MgTiO3 (magnesium metatitanate), nitrogen-for-oxygen substitution in a sheet, sublattice concentration 1/18 / WC (remark: doubtful) / ionization energy 4.52 eV
Sn3Si2GeC6 (space group Cm) / PBE / volume per atom 13.7 Å³ per atom
LuSe (lutetium monoselenide), (110)-cut slab, ~10 Å thick / PBEsol / calculated E_g 0.00 eV
orthorhombic FeNiPt2 (space group Pmm2, orthorhombic) / TPSS / magnetic moment 1.07 Bohr magnetons per atom